crystal  space group  theory  plasma frequency [eV]  rms band velocity at the Fermi level [×10⁵ m/s]  figure of merit ρ_0λ [×10⁻¹⁶ Ω m²]  lowest Drude plasma frequency [eV]  maximum plasma frequency [eV]  product of resistivity and electron mean free path along the most favourable axis [×10⁻¹⁶ Ω m²]
CaY3Mn4Si4  P4mm  r2SCAN meta-GGA  1.17  1.41  56.8  0.77  1.33  46.9